According to DFT-LDA, a bilayer of α-In2Se3-type Ga2Te3 (fourfold side down) on α-In2Se3-type Ga2Te3 (fourfold side up) in AcBbA AcCbA stacking (bottom-up stacking notation, uppercase anions) (remark: not checked against measurements; rough, as the gap is nearly or fully closed; a layer's own planes slip at some shifts, so it may keep its form only by symmetry; a layer's own planes begin to slip between the stable stackings) has an energy relative to AcBbA BaAcB stacking of 85.68 meV per unit cell.

At the optB86b-vdW level, a bilayer of α-In2Se3-type Al2Te3 (fourfold side down) on α-In2Se3-type Al2Te3 (fourfold side up) in AcBbA CbBaC stacking (sites lettered from the bottom, anions in capitals) (remark: not checked against measurements; sensitive to the choice of valence shells) shows an energy relative to AcBbA BaAcB stacking of -6.00 meV per unit cell and a vertical distance between the nearest atomic planes of adjacent layers of 3.447 angstrom.